{"compound": "Y4RuCu2Zn", "space_group": "R-3m", "system": "(11-20) surface, 12.2 Å film", "method": "DFT-PBEsol", "N(E) within ~0.2 eV of E_F [states/eV per atom]": 0.730}
{"compound": "monoclinic MgRuO4(001)", "space_group": "#14", "system": "7.5 Å film", "method": "MS0", "work function Φ [eV]": 5.62}
{"compound": "Cu2CoSiO5", "space_group": "C2/m", "method": "DFT-r2SCAN", "unit-cell edge length a [angstrom]": 9.578, "b lattice parameter [angstrom]": 5.983, "lattice constant c [angstrom]": 8.007, "ρ [g/cm³]": 4.824, "mean distance to the closest neighbouring atom [angstrom]": 1.761, "lattice angle β of the conventional cell [deg]": 118.0}
{"compound": "tetragonal CsCu4Se3", "space_group": "#123", "system": "V_Cs^{×} center, 32-atom cell", "method": "TM", "N(E) within ~0.4 eV of E_F [states/eV per atom]": 0.561}
{"compound": "CsTiSeS2", "space_group": "P-1", "system": "(110) surface, 13.7 Å film", "method": "PET-MAD-S 1.6+D3(BJ) (machine-learned potential)", "surface energy per unit area [J m-2]": 0.74}
{"compound": "tetragonal Mg2Rh", "space_group": "#139", "method": "rVV10", "remark": "doubtful: it includes the strain energy of another functional's geometry", "enthalpy of formation [eV atom⁻¹]": -0.41}
{"compound": "NaZr2VF11", "space_group": "C2/m", "system": "Mo substituting for V, 1 in 4", "method": "DFT-HSE06", "calculated largest energy gap near the Fermi level [eV]": 1.251, "calculated E_gap (HOMO-LUMO) [eV]": 1.251, "M_tot per cell [μ_B]": 11, "largest local magnetic moment (spin contribution) [μ_B]": 2.460}
{"compound": "tetragonal SrNi4In2", "space_group": "#140", "method": "DFT-PBEsol", "mean atomic volume [A^3/atom]": 16.9}
{"compound": "CaTi2N3", "space_group": "Immm", "system": "(010) surface, 6.2 Å film", "method": "mBEEF", "remark": "doubtful: it includes the strain energy of another functional's geometry", "surface energy per unit area [J m-2]": 1.20}
{"compound": "Sc2CuAgO4", "space_group": "C2/m", "method": "DFT (LDA)", "directional harmonic mean hole mass ⟨1/m_h*⟩⁻¹ [mₑ]": 1.440}
{"compound": "NaBa3BiO6", "space_group": "R-3c", "system": "F substituting for O, 1 in 24", "method": "SevenNet-l3i5 (machine-learned potential)", "substitutional energy [eV]": -1.98}
{"compound": "Fe2Pt5Pd5", "space_group": "C2/m", "system": "neutral Fe-on-Pt antisite (next to 2 Fe, 7 Pd and 3 Pt), 36-atom cell, from the pure elements", "method": "TM", "remark": "doubtful: it includes the strain energy of another functional's geometry", "defect formation energy [eV]": 0.08}
{"compound": "trigonal Sr2YS3", "space_group": "#164", "system": "V_Y^{×} center, 24-atom cell", "method": "DFT-r2SCAN", "N(E) within ~0.4 eV of E_F [states/eV per atom]": 0.172}
{"compound": "Mg2Hg2Pb3GeAs8", "space_group": "C2", "method": "GAM", "excess enthalpy over a mechanical mixture of I-4 MgHgPb2As4 and I-4 MgHgGe2As4 [meV per atom]": 9.238}
{"compound": "monoclinic ZrTi4Ir", "space_group": "#12", "method": "SG4", "remark": "doubtful: it includes the strain energy of another functional's geometry", "enthalpy of formation [eV atom⁻¹]": -0.35}
{"compound": "3R-CuCNS", "system": "Hf_Cu center, 1 in 8", "method": "DFT-PBEsol", "M_tot per cell [μ_B]": 3.001}